First-principles data

With RPBE on rescaled rev-vdW-DF2 geometries, we obtain for subsurface interstitial S under the Si-terminated hexagonal MoSi2(10-11) surface (1.4 S atoms/nm², most stable site up to 2.15 Å deep) (remark: the same calculation in rev-vdW-DF2 missed its lab check on pure metals; a host atom moved far off its site; metastable, as a structure with a displaced host atom lies over 1 eV lower) an absorption energy (S referenced to gas-phase H$_2$S − H$_2$, negative = exothermic) of 4.17 eV and an energy relative to the adsorbed state S* of 5.32 eV.